Calculated properties

formula; symmetry; case; experiment; theory; computed Eg^dir [eV]
Sr₃HfTi₂O₉; P4/mmm; (110) plane strained biaxially by +1.6%, remaining dimensions unchanged; -; PBEsol+U; 2.315
corundum-type In2O3; R-3c; +2% biaxial strain in the (11-20) plane, other dimensions held; unstrained In2O3 (Ia-3): band gap 2.6 eV; HSE06@PBE; 2.365
gallium selenide (GaSe); -; sheet, in-plane strain: -0.8%, biaxial; -; PBE0@PBE; 3.975
InGaPAs; P3m1; +1% biaxial strain in the (11-20) plane, other dimensions held; -; PBE0@PBE; 1.581